LAK on r2SCAN geometries run on amorphous In-Ga oxide (In:Ga = 1:1), O atom (neighbours Ga at 1.84 Å (which has 4 O), In at 2.12 Å (5 O), In at 2.20 Å (5 O); 2.53 Å from the defect) at an O vacancy (charge +1; the missing O was bonded to 2 In and 1 Ga; nearest metals In at 1.9 Å, In at 2.0 Å, Ga at 2.3 Å, Ga at 3.6 Å and Ga at 3.6 Å) (remark: not checked against measurements; a learned potential made the glass; this form is never the stable one in HSE06) finished: Fermi contact coupling A_iso of ¹⁷O = -50.8 MHz, ¹⁷O HFC tensor principal value of least magnitude = -42.5 MHz, principal ¹⁷O HFCC (middle in magnitude) = -42.9 MHz, oxygen-17 principal hyperfine parameter A of largest magnitude = -66.9 MHz
LAK on r2SCAN geometries run on low-density a-InGaZnO4 (ρ = 5.53 g/cm³), O atom (neighbours Zn at 1.91 Å (which has 4 O), Zn at 2.07 Å (5 O), In at 2.14 Å (4 O), In at 2.23 Å (5 O); 2.37 Å from the defect) at an O vacancy (charge +1; the missing O was bonded to 2 In and 2 Zn; nearest metals In at 1.9 Å, In at 2.2 Å, Zn at 2.4 Å, Zn at 3.1 Å and Zn at 3.6 Å) (remark: not checked against measurements; a learned potential made the glass; this form is never the stable one in HSE06) finished: Fermi contact coupling A_iso of ¹⁷O = -60.3 MHz, ¹⁷O HFC tensor principal value of least magnitude = -51.4 MHz, principal ¹⁷O HFCC (middle in magnitude) = -51.6 MHz, oxygen-17 principal hyperfine parameter A of largest magnitude = -78.0 MHz
r2SCAN run on amorphous indium gallium oxide with an atomic In:Ga ratio of 1:5, O atom (neighbours Ga at 1.82 Å (which has 4 O), Ga at 1.87 Å (3 O), Ga at 2.03 Å (5 O); 3.07 Å from the defect) at an O vacancy (charge +1; the missing O was bonded to 3 Ga; nearest metals Ga at 1.7 Å, Ga at 1.9 Å, Ga at 2.3 Å, In at 3.5 Å and Ga at 3.7 Å) (remark: not checked against measurements; a learned potential made the glass; this form is never the stable one in HSE06) finished: Fermi contact coupling A_iso of ¹⁷O = -26.8 MHz, ¹⁷O HFC tensor principal value of least magnitude = -12.8 MHz, principal ¹⁷O HFCC (middle in magnitude) = -13.2 MHz, oxygen-17 principal hyperfine parameter A of largest magnitude = -54.5 MHz
HSE06 on r2SCAN geometries run on amorphous gallium zinc oxide with an atomic Ga:Zn ratio of 1:2, O atom (neighbours Ga at 1.87 Å (which has 3 O), Zn at 1.94 Å (4 O), Zn at 1.95 Å (3 O); 2.6 Å from the defect) at an O vacancy holding one H (charge 0; as H on metal; the missing O was bonded to 2 Ga and 1 Zn; nearest metals Zn at 1.9 Å, Ga at 2.0 Å, Ga at 2.0 Å, Zn at 2.5 Å and Ga at 3.3 Å) (remark: not checked against measurements; a learned potential made the glass; it may ionize in a larger cell; this form is never the stable one in HSE06) finished: Fermi contact coupling A_iso of ¹⁷O = -44.0 MHz, ¹⁷O HFC tensor principal value of least magnitude = -32.6 MHz, principal ¹⁷O HFCC (middle in magnitude) = -33.1 MHz, oxygen-17 principal hyperfine parameter A of largest magnitude = -66.2 MHz
HSE06 on r2SCAN geometries run on amorphous gallium zinc oxide with an atomic Ga:Zn ratio of 1:1, O atom (neighbours Ga at 1.82 Å (which has 4 O), Zn at 1.88 Å (4 O), Zn at 1.93 Å (4 O); 2.53 Å from the defect) at an O vacancy holding two H (charge +1; as two H on metals; the missing O was bonded to 2 Ga and 1 Zn; nearest metals Ga at 2.0 Å, Zn at 2.0 Å, Ga at 2.4 Å, Zn at 3.1 Å and Ga at 3.2 Å) (remark: a learned potential made the glass; the structure isn't a minimum in HSE06; this form is never the stable one in HSE06) finished: Fermi contact coupling A_iso of ¹⁷O = -20.9 MHz, ¹⁷O HFC tensor principal value of least magnitude = -8.6 MHz, principal ¹⁷O HFCC (middle in magnitude) = -8.9 MHz, oxygen-17 principal hyperfine parameter A of largest magnitude = -45.2 MHz
HSE06 on r2SCAN geometries run on amorphous mixed oxide of indium, gallium and zinc in the atomic proportions 3:1:1, O atom (neighbours Ga at 1.89 Å (which has 4 O), In at 2.04 Å (5 O), In at 2.06 Å (3 O); 2.52 Å from the defect) at an O vacancy holding one H (charge 0; as H on metal; the missing O was bonded to 4 In; nearest metals In at 2.1 Å, In at 2.1 Å, In at 2.6 Å, In at 2.6 Å and In at 2.9 Å) (remark: not checked against measurements; a learned potential made the glass; it may ionize in a larger cell; this form is never the stable one in HSE06) finished: Fermi contact coupling A_iso of ¹⁷O = -40.2 MHz, ¹⁷O HFC tensor principal value of least magnitude = -27.4 MHz, principal ¹⁷O HFCC (middle in magnitude) = -27.7 MHz, oxygen-17 principal hyperfine parameter A of largest magnitude = -65.5 MHz
HSE06 on r2SCAN geometries run on amorphous mixed oxide of indium, gallium and zinc in the atomic proportions 2:1:1, O atom (neighbours Ga at 1.84 Å (which has 4 O), In at 2.11 Å (4 O), In at 2.18 Å (5 O); 3.23 Å from the defect) at an O vacancy (charge +1; the missing O was bonded to 4 In; nearest metals In at 1.9 Å, In at 2.3 Å, In at 2.5 Å, In at 2.7 Å and In at 3.6 Å) (remark: not checked against measurements; a learned potential made the glass; this form is never the stable one in HSE06) finished: Fermi contact coupling A_iso of ¹⁷O = -49.3 MHz, ¹⁷O HFC tensor principal value of least magnitude = -40.4 MHz, principal ¹⁷O HFCC (middle in magnitude) = -40.7 MHz, oxygen-17 principal hyperfine parameter A of largest magnitude = -66.8 MHz
HSE06 on r2SCAN geometries run on amorphous gallium zinc oxide with an atomic Ga:Zn ratio of 2:1, O atom (neighbours Ga at 1.85 Å (which has 4 O), Ga at 1.87 Å (4 O), Zn at 1.94 Å (4 O); 5.59 Å from the defect) at an O vacancy holding one H (charge 0; as H on metal; the missing O was bonded to 2 Ga and 2 Zn; nearest metals Zn at 1.7 Å, Ga at 2.1 Å, Zn at 2.4 Å, Ga at 2.5 Å and Ga at 3.5 Å) (remark: not checked against measurements; a learned potential made the glass; this form is never the stable one in HSE06) finished: Fermi contact coupling A_iso of ¹⁷O = -106 MHz, ¹⁷O HFC tensor principal value of least magnitude = -95.0 MHz, principal ¹⁷O HFCC (middle in magnitude) = -95.0 MHz, oxygen-17 principal hyperfine parameter A of largest magnitude = -128 MHz
LAK on r2SCAN geometries run on amorphous mixed oxide of indium, gallium and zinc in the atomic proportions 3:2:1, O atom (neighbours Ga at 1.86 Å (which has 4 O), In at 2.13 Å (4 O), In at 2.44 Å (6 O), In at 2.44 Å (6 O); 2.93 Å from the defect) at an O vacancy (charge +1; the missing O was bonded to 3 In and 1 Ga; nearest metals In at 1.9 Å, In at 2.3 Å, In at 2.5 Å, Ga at 2.8 Å and In at 3.8 Å) (remark: not checked against measurements; a learned potential made the glass; it may ionize in a larger cell; this form is never the stable one in HSE06) finished: Fermi contact coupling A_iso of ¹⁷O = -53.1 MHz, ¹⁷O HFC tensor principal value of least magnitude = -41.8 MHz, principal ¹⁷O HFCC (middle in magnitude) = -42.1 MHz, oxygen-17 principal hyperfine parameter A of largest magnitude = -75.3 MHz
HSE06 on r2SCAN geometries run on amorphous In-Ga-Zn oxide (In:Ga:Zn = 5:1:6), O atom (neighbours Zn at 1.87 Å (which has 3 O), In at 2.11 Å (6 O), In at 2.17 Å (6 O); 3.08 Å from the defect) at an O vacancy (charge +1; the missing O was bonded to 1 In, 1 Ga and 1 Zn; nearest metals Zn at 1.7 Å, Ga at 1.9 Å, In at 2.7 Å, Zn at 3.3 Å and Zn at 3.3 Å) (remark: not checked against measurements; a learned potential made the glass; it may ionize in a larger cell; this form is never the stable one in HSE06) finished: Fermi contact coupling A_iso of ¹⁷O = -41.7 MHz, ¹⁷O HFC tensor principal value of least magnitude = -31.8 MHz, principal ¹⁷O HFCC (middle in magnitude) = -32.1 MHz, oxygen-17 principal hyperfine parameter A of largest magnitude = -61.1 MHz
LAK on r2SCAN geometries run on amorphous indium zinc oxide with an atomic In:Zn ratio of 1:3, O atom (neighbours Zn at 1.94 Å (which has 4 O), Zn at 2.05 Å (4 O), Zn at 2.07 Å (4 O), In at 2.30 Å (5 O); 2.68 Å from the defect) at an O vacancy (charge +1; the missing O was bonded to 2 In and 2 Zn; nearest metals Zn at 1.8 Å, Zn at 2.3 Å, In at 2.4 Å, In at 2.6 Å and Zn at 2.8 Å) (remark: not checked against measurements; a learned potential made the glass; it may ionize in a larger cell; this form is never the stable one in HSE06) finished: Fermi contact coupling A_iso of ¹⁷O = -73.3 MHz, ¹⁷O HFC tensor principal value of least magnitude = -67.3 MHz, principal ¹⁷O HFCC (middle in magnitude) = -67.6 MHz, oxygen-17 principal hyperfine parameter A of largest magnitude = -85.0 MHz
HSE06 on r2SCAN geometries run on amorphous In-Ga-Zn oxide (In:Ga:Zn = 1:3:2), O atom (neighbours Ga at 1.86 Å (which has 3 O), Ga at 1.92 Å (4 O), In at 2.19 Å (5 O); H at 2.24 Å; 1.88 Å from the defect) at an O vacancy holding one H (charge 0; as H on metal; the missing O was bonded to 3 Ga; nearest metals Ga at 1.9 Å, Ga at 1.9 Å, Ga at 2.5 Å, Ga at 3.3 Å and Ga at 3.3 Å) (remark: not checked against measurements; a learned potential made the glass; this form is never the stable one in HSE06) finished: Fermi contact coupling A_iso of ¹⁷O = -74.3 MHz, ¹⁷O HFC tensor principal value of least magnitude = -62.5 MHz, principal ¹⁷O HFCC (middle in magnitude) = -63.6 MHz, oxygen-17 principal hyperfine parameter A of largest magnitude = -96.9 MHz
HSE06 on r2SCAN geometries run on amorphous indium gallium oxide with an atomic In:Ga ratio of 1:2, O atom (neighbours Ga at 1.89 Å (which has 3 O), In at 2.12 Å (5 O), In at 2.31 Å (5 O), In at 2.38 Å (6 O); 3.38 Å from the defect) at an O vacancy (charge +1; the missing O was bonded to 3 Ga; nearest metals Ga at 1.8 Å, Ga at 2.0 Å, Ga at 2.2 Å, In at 3.3 Å and Ga at 3.4 Å) (remark: not checked against measurements; a learned potential made the glass; this form is never the stable one in HSE06) finished: Fermi contact coupling A_iso of ¹⁷O = -53.0 MHz, ¹⁷O HFC tensor principal value of least magnitude = -37.9 MHz, principal ¹⁷O HFCC (middle in magnitude) = -38.2 MHz, oxygen-17 principal hyperfine parameter A of largest magnitude = -82.8 MHz
HSE06 on r2SCAN geometries run on amorphous mixed oxide of indium, gallium and zinc in the atomic proportions 1:3:6, O atom (neighbours Ga at 1.85 Å (which has 4 O), Ga at 1.86 Å (3 O), Zn at 1.89 Å (4 O); 3.05 Å from the defect) at an O vacancy holding one H (charge 0; as H on metal; the missing O was bonded to 2 Ga and 2 Zn; nearest metals Zn at 1.8 Å, Zn at 2.2 Å, Ga at 2.7 Å, Ga at 3.1 Å and Ga at 3.4 Å) (remark: not checked against measurements; a learned potential made the glass; this form is never the stable one in HSE06) finished: Fermi contact coupling A_iso of ¹⁷O = -87.0 MHz, ¹⁷O HFC tensor principal value of least magnitude = -75.0 MHz, principal ¹⁷O HFCC (middle in magnitude) = -75.0 MHz, oxygen-17 principal hyperfine parameter A of largest magnitude = -111 MHz
LAK on r2SCAN geometries run on amorphous Ga2O3 (a-Ga2O3), O atom (neighbours Ga at 1.88 Å (which has 5 O), Ga at 1.91 Å (3 O), Ga at 2.02 Å (5 O); 2.14 Å from the defect) at an O vacancy (charge +1; the missing O was bonded to 3 Ga; nearest metals Ga at 1.7 Å, Ga at 2.1 Å, Ga at 2.4 Å, Ga at 2.6 Å and Ga at 3.3 Å) (remark: not checked against measurements; a learned potential made the glass; this form is never the stable one in HSE06) finished: Fermi contact coupling A_iso of ¹⁷O = -55.3 MHz, ¹⁷O HFC tensor principal value of least magnitude = -42.6 MHz, principal ¹⁷O HFCC (middle in magnitude) = -42.7 MHz, oxygen-17 principal hyperfine parameter A of largest magnitude = -80.7 MHz
HSE06 on r2SCAN geometries run on amorphous indium zinc oxide with an atomic In:Zn ratio of 1:2, O atom (neighbours Zn at 1.99 Å (which has 4 O), Zn at 2.02 Å (4 O), Zn at 2.07 Å (4 O), In at 2.25 Å (5 O); 3.0 Å from the defect) at an O vacancy (charge +1; the missing O was bonded to 2 In and 1 Zn; nearest metals Zn at 1.7 Å, In at 1.8 Å, In at 2.3 Å, In at 3.3 Å and Zn at 3.6 Å) (remark: not checked against measurements; a learned potential made the glass; this form is never the stable one in HSE06) finished: Fermi contact coupling A_iso of ¹⁷O = -40.8 MHz, ¹⁷O HFC tensor principal value of least magnitude = -25.3 MHz, principal ¹⁷O HFCC (middle in magnitude) = -25.4 MHz, oxygen-17 principal hyperfine parameter A of largest magnitude = -71.7 MHz
r2SCAN run on amorphous gallium zinc oxide with an atomic Ga:Zn ratio of 5:1, O atom (neighbours Ga at 1.82 Å (which has 4 O), Ga at 1.97 Å (6 O), Ga at 2.01 Å (4 O); 2.64 Å from the defect) at an O vacancy (charge +1; the missing O was bonded to 3 Ga; nearest metals Ga at 1.9 Å, Ga at 2.1 Å, Ga at 2.2 Å, Zn at 2.9 Å and Ga at 3.0 Å) (remark: not checked against measurements; a learned potential made the glass; it may ionize in a larger cell; this form is never the stable one in HSE06) finished: Fermi contact coupling A_iso of ¹⁷O = -90.0 MHz, ¹⁷O HFC tensor principal value of least magnitude = -81.0 MHz, principal ¹⁷O HFCC (middle in magnitude) = -81.0 MHz, oxygen-17 principal hyperfine parameter A of largest magnitude = -107 MHz
LAK on r2SCAN geometries run on amorphous indium zinc oxide with an atomic In:Zn ratio of 5:1, O atom (neighbours Zn at 2.05 Å (which has 5 O), In at 2.17 Å (4 O), In at 2.22 Å (4 O), In at 2.23 Å (5 O); 1.99 Å from the defect) at an O vacancy (charge +1; the missing O was bonded to 2 In and 1 Zn; nearest metals In at 1.6 Å, Zn at 2.1 Å, In at 2.5 Å, In at 2.6 Å and Zn at 2.7 Å) (remark: not checked against measurements; a learned potential made the glass; it may ionize in a larger cell; this form is never the stable one in HSE06) finished: Fermi contact coupling A_iso of ¹⁷O = -90.0 MHz, ¹⁷O HFC tensor principal value of least magnitude = -75.0 MHz, principal ¹⁷O HFCC (middle in magnitude) = -76.0 MHz, oxygen-17 principal hyperfine parameter A of largest magnitude = -120 MHz
HSE06 on r2SCAN geometries run on amorphous mixed oxide of indium, gallium and zinc in the atomic proportions 1:1:2, O atom (neighbours Zn at 1.90 Å (which has 3 O), Zn at 2.01 Å (4 O), Zn at 2.05 Å (4 O), In at 2.26 Å (5 O); 2.4 Å from the defect) at an O vacancy (charge +1; the missing O was bonded to 1 In, 1 Ga and 2 Zn; nearest metals Zn at 1.8 Å, Zn at 2.1 Å, In at 2.1 Å, Ga at 2.4 Å and Zn at 3.5 Å) (remark: not checked against measurements; a learned potential made the glass; it may ionize in a larger cell; this form is never the stable one in HSE06) finished: Fermi contact coupling A_iso of ¹⁷O = -80.0 MHz, ¹⁷O HFC tensor principal value of least magnitude = -66.0 MHz, principal ¹⁷O HFCC (middle in magnitude) = -67.0 MHz, oxygen-17 principal hyperfine parameter A of largest magnitude = -108 MHz
HSE06 on r2SCAN geometries run on amorphous indium gallium oxide with an atomic In:Ga ratio of 2:1, O atom (neighbours Ga at 1.84 Å (which has 4 O), In at 2.20 Å (5 O), In at 2.54 Å (6 O), In at 2.59 Å (5 O); 2.28 Å from the defect) at an O vacancy (charge +1; the missing O was bonded to 3 In and 1 Ga; nearest metals In at 1.9 Å, In at 2.1 Å, Ga at 2.2 Å, In at 2.7 Å and Ga at 3.3 Å) (remark: not checked against measurements; a learned potential made the glass; this form is never the stable one in HSE06) finished: Fermi contact coupling A_iso of ¹⁷O = -45.7 MHz, ¹⁷O HFC tensor principal value of least magnitude = -35.3 MHz, principal ¹⁷O HFCC (middle in magnitude) = -35.5 MHz, oxygen-17 principal hyperfine parameter A of largest magnitude = -66.2 MHz
LAK on r2SCAN geometries run on amorphous mixed oxide of indium, gallium and zinc in the atomic proportions 1:4:1, O atom (neighbours Ga at 1.82 Å (which has 4 O), Ga at 1.94 Å (5 O), Ga at 1.95 Å (4 O); 4.22 Å from the defect) at an O vacancy holding one H (charge 0; as H on metal; the missing O was bonded to 1 In and 3 Ga; nearest metals Ga at 1.8 Å, Ga at 2.0 Å, Ga at 2.4 Å, In at 2.5 Å and Ga at 3.3 Å) (remark: not checked against measurements; a learned potential made the glass; this form is never the stable one in HSE06) finished: Fermi contact coupling A_iso of ¹⁷O = -84.0 MHz, ¹⁷O HFC tensor principal value of least magnitude = -71.0 MHz, principal ¹⁷O HFCC (middle in magnitude) = -72.0 MHz, oxygen-17 principal hyperfine parameter A of largest magnitude = -107 MHz
r2SCAN run on amorphous indium zinc oxide with an atomic In:Zn ratio of 1:1, O atom (neighbours Zn at 1.89 Å (which has 3 O), Zn at 1.98 Å (4 O), In at 2.11 Å (6 O); 3.25 Å from the defect) at an O vacancy (charge +1; the missing O was bonded to 1 In and 3 Zn; nearest metals In at 1.7 Å, Zn at 2.2 Å, Zn at 2.4 Å, Zn at 2.9 Å and Zn at 3.3 Å) (remark: not checked against measurements; a learned potential made the glass; it may ionize in a larger cell; this form is never the stable one in HSE06) finished: Fermi contact coupling A_iso of ¹⁷O = -38.8 MHz, ¹⁷O HFC tensor principal value of least magnitude = -28.3 MHz, principal ¹⁷O HFCC (middle in magnitude) = -28.5 MHz, oxygen-17 principal hyperfine parameter A of largest magnitude = -59.6 MHz
HSE06 on r2SCAN geometries run on amorphous gallium zinc oxide with an atomic Ga:Zn ratio of 1:5, O atom (neighbours Ga at 1.85 Å (which has 3 O), Ga at 1.88 Å (4 O), Zn at 1.93 Å (4 O); 3.45 Å from the defect) at an O vacancy (charge +1; the missing O was bonded to 1 Ga and 2 Zn; nearest metals Ga at 1.8 Å, Zn at 2.0 Å, Zn at 2.7 Å, Zn at 2.8 Å and Zn at 2.8 Å) (remark: not checked against measurements; a learned potential made the glass; this form is never the stable one in HSE06) finished: Fermi contact coupling A_iso of ¹⁷O = -39.3 MHz, ¹⁷O HFC tensor principal value of least magnitude = -29.8 MHz, principal ¹⁷O HFCC (middle in magnitude) = -30.1 MHz, oxygen-17 principal hyperfine parameter A of largest magnitude = -58.0 MHz
HSE06 on r2SCAN geometries run on amorphous In-Ga oxide (In:Ga = 3:1), O atom (neighbours Ga at 1.90 Å (which has 3 O), In at 2.14 Å (5 O), In at 2.23 Å (6 O), In at 2.49 Å (6 O); 2.81 Å from the defect) at an O vacancy (charge +1; the missing O was bonded to 2 In and 1 Ga; nearest metals Ga at 2.0 Å, In at 2.3 Å, In at 2.4 Å, Ga at 2.9 Å and In at 3.5 Å) (remark: not checked against measurements; a learned potential made the glass; it may ionize in a larger cell; this form is never the stable one in HSE06) finished: Fermi contact coupling A_iso of ¹⁷O = -72.7 MHz, ¹⁷O HFC tensor principal value of least magnitude = -66.6 MHz, principal ¹⁷O HFCC (middle in magnitude) = -67.0 MHz, oxygen-17 principal hyperfine parameter A of largest magnitude = -84.3 MHz
r2SCAN run on amorphous mixed oxide of indium, gallium and zinc in the atomic proportions 1:2:1, O atom (neighbours Ga at 1.92 Å (which has 4 O), Ga at 1.94 Å (4 O), In at 2.34 Å (5 O), In at 2.38 Å (6 O); 3.14 Å from the defect) at an O vacancy holding two H (charge +1; as H2; the missing O was bonded to 1 In, 1 Ga and 1 Zn; nearest metals Ga at 2.0 Å, Zn at 2.0 Å, In at 2.9 Å, Ga at 3.1 Å and Ga at 3.2 Å) (remark: not checked against measurements; a learned potential made the glass; this form is never the stable one in HSE06) finished: Fermi contact coupling A_iso of ¹⁷O = -30.2 MHz, ¹⁷O HFC tensor principal value of least magnitude = -20.7 MHz, principal ¹⁷O HFCC (middle in magnitude) = -20.9 MHz, oxygen-17 principal hyperfine parameter A of largest magnitude = -48.9 MHz
LAK on r2SCAN geometries run on amorphous mixed oxide of indium, gallium and zinc in the atomic proportions 4:1:1, O atom (neighbours Zn at 2.00 Å (which has 4 O), In at 2.12 Å (4 O), In at 2.16 Å (5 O), In at 2.32 Å (5 O); 3.01 Å from the defect) at an O vacancy (charge +1; the missing O was bonded to 3 In and 1 Zn; nearest metals In at 2.2 Å, In at 2.3 Å, Zn at 2.6 Å, In at 2.6 Å and Ga at 3.3 Å) (remark: not checked against measurements; a learned potential made the glass; it may ionize in a larger cell; this form is never the stable one in HSE06) finished: Fermi contact coupling A_iso of ¹⁷O = -110 MHz, ¹⁷O HFC tensor principal value of least magnitude = -100 MHz, principal ¹⁷O HFCC (middle in magnitude) = -101 MHz, oxygen-17 principal hyperfine parameter A of largest magnitude = -129 MHz
r2SCAN run on amorphous mixed oxide of indium, gallium and zinc in the atomic proportions 2:1:2, O atom (neighbours Ga at 1.79 Å (which has 4 O), In at 2.10 Å (5 O), In at 2.10 Å (5 O); 2.12 Å from the defect) at an O vacancy (charge +1; the missing O was bonded to 2 In, 1 Ga and 1 Zn; nearest metals Zn at 1.9 Å, In at 2.2 Å, Ga at 2.4 Å, In at 2.6 Å and Zn at 3.1 Å) (remark: not checked against measurements; a learned potential made the glass; it may ionize in a larger cell; this form is never the stable one in HSE06) finished: Fermi contact coupling A_iso of ¹⁷O = -48.4 MHz, ¹⁷O HFC tensor principal value of least magnitude = -42.1 MHz, principal ¹⁷O HFCC (middle in magnitude) = -42.4 MHz, oxygen-17 principal hyperfine parameter A of largest magnitude = -60.7 MHz